Q: What does rev-vdW-DF2 with HSE06 band edges give for tantalum incorporated on the boron sublattice in h-BN (P6_3/mmc, #194) (Δμi = 0 for all elements, relative to the elemental phases) (remark: not converged with the cell's size; not checked against measurements)?
A: The defect formation energy with EF halfway between the VBM and CBM is 6.04 eV and the thermodynamically stable charge state at EF = E_VBM + Eg/2 is 1 e.

Q: What does scalar-relativistic Hartree-Fock give for an isolated pair of neutral H and Cr atoms (lowest electronic state found, classical scattering by the repulsive part of the potential, by centre-of-mass energy) (remark: not checked against measurements)?
A: The diffusion cross section at 100 eV is 0.792 Å², the diffusion cross section at 300 eV is 0.357 Å², the diffusion cross section at 1000 eV is 0.117 Å² and the diffusion cross section at 3000 eV is 0.0323 Å².

Task: estimate the ωB97M-V//ωB97X-D3(BJ) result for the gas-phase dissociation Ta(O)Me3⁻ → TaMe3 + O⁻ (remark: not checked against measurements; a ground state's spin is unsure; spin-contaminated).
Answer: energy change on dissociation at 0 K 7.31 eV

Task: estimate the r²SCAN+rVV10 result for Hf(NMe2)4 adsorbed on AlN(0001), with NH2 on three in four of the top Al atoms and NH3 on the rest (associative (non-dissociative) adsorption at 1.00 nm⁻²) (remark: not checked against measurements; the slab has an unscreened polarization field).
Answer: ΔE_ads (negative means binding) -0.77 eV

Task: estimate the PBEsol on r²SCAN+rVV10 geometries result for Be-substituted rocksalt MgO (4 Be_Mg per 16-f.u. cell) ((111)-oriented film, -2% biaxial epitaxial strain, one SQS supercell, P1 symmetry, apc ≤ bpc ≤ cpc) (remark: this method missed its lab check; for one orientation of the dopants).
Answer: optical relative permittivity parallel to a 3.17, bb component of the electronic dielectric tensor 3.16 and ε∞ along c 3.17

Task: estimate the hybrid DFT (HSE06) result for an arsenic-on-gallium antisite defect in GaAs (lowest formation energy configuration for each q).
Answer: hydrostatic strain-induced shift in formation energy for charge state q = +1 at ΔV/V = -1.5%, with EF at the valence band maximum 55 meV, hydrostatic strain-induced shift in formation energy for charge state q = +1 at ΔV/V = +1.5%, with EF at the valence band maximum -53 meV, E_form(ε_biax = -2%) − E_form(ε_biax = 0), (001) plane, q = +1, EF = EV 155 meV, E_form(ε_biax = +2%) − E_form(ε_biax = 0), (001) plane, q = +1, EF = EV 48 meV, formation energy change ΔE_form at the VBM for defect charge +1 (uniaxial stress ∥ [110], -1% strain) 75 meV and formation energy change ΔE_form at the VBM for defect charge +1 (uniaxial stress ∥ [110], +1% strain) 8 meV

Q: What does hybrid DFT (HSE06) give for an O vacancy with added N near the interface of amorphous HfO2 on amorphous In3GaZn2O8 (6.4 Å into the amorphous In3GaZn2O8 from interface 1) (remark: one site in one model; a metastable level; the glass itself may hold the carrier; includes a wider rearrangement of the stack; this method missed its lab check)?
A: The (+1/0) charge transition level above the VBM of amorphous In3GaZn2O8 is 1.46 eV.

Q: What does a mean-field microkinetic model on rev-vdW-DF2 (worse than guessing on published processes) give for Mo-on-Mo(321) thermal ALD with bis(η5-cyclopentadienyl)dihydridomolybdenum dosed before HCOOH in each cycle (doses: 10 Pa for 2 s then 100 Pa for 10 s, with 5 s purges) (remark: this model missed its lab check; every site acts as a step edge in the model; the precursor already loosens a ligand as it lands; the model has no sink for the precursor's carbon, so any that stays limits growth; saturation is unsure, as dense layers rebuild the surface; rests on which adsorbates are assumed to crowd each other; the precursor may go on decomposing, so the real window may end far lower; the film may be impure; near this end, deposition starts late, within 200 more cycles)?
A: The T_min of the ALD window (scan range 50–400 °C) is 400 °C.

Q: What does HSE06-D3(BJ)//r²SCAN+rVV10 give for the etch step (*Si)2(*SiH)Si(NH2) + HF(g) → (*Si)2SiF(NH2) + *SiH2 (HF breaking the Si-Si dimer bond) on H/Si(100)-(2×1) with H-Si-Si-H dimers (1.18 nm² supercell) (remark: its k-points omit Γ, so the gap may be too wide)?
A: The calculated electronic band gap of the thin slab prior to the step, with surface states included is 2.10 eV, the slab valence band maximum (VBM) including surface states, relative to vacuum, before reaction is -5.23 eV, the lowest unoccupied level of the slab relative to the vacuum level before reaction is -3.12 eV, the calculated thin-slab energy gap at the reaction saddle point, taking surface states into account is 2.15 eV and the calculated Eg of the thin slab with adsorbed products, surface states included is 2.16 eV.

Task: estimate the DFT (r2SCAN) result for an O atom (bonded to 2 Ga and 2 Zn; 2.70 Å from the defect) at an O vacancy (charge +2; the missing O was bonded to 1 In, 1 Ga and 2 Zn; nearest metals Ga at 2.2 Å, In at 2.4 Å, Zn at 2.7 Å, Zn at 2.9 Å and Ga at 3.3 Å) in InGaZnO4 (amorphous, quench rate = 270 K/ps) (remark: such values missed their lab check; a learned potential made the glass).
Answer: ¹⁷O QCC (C_Q) 2.30 MHz and quadrupolar asymmetry parameter ηQ 0.81

Task: estimate the DFT (PBEsol) result for CaAg (Cmcm, #63) (remark: not checked against measurements).
Answer: spin-summed Fermi surface area 22.6 Å⁻², average Fermi velocity 6.73 ×10⁵ m/s and DOS at EF 0.668 states/(eV atom)

Q: What does r²SCAN+rVV10 give for one CO molecule in amorphous organosilicate dielectric (SiCOH) averaging 0.67 methyl groups per silicon atom (simulated as Si27C18O45H54) (min.-energy site, 1 cell, d(center–nearest atom) = 2.51 Å in pristine glass, min. contact d(O···H) = 2.55 Å) (remark: not checked against measurements; the glass is a bond-switching model)?
A: The E(host + dissolved gas) − E(host) − E(free gas) is -0.20 eV and the E_sol(with ZPE) − E_sol(without ZPE) is 0.03 eV.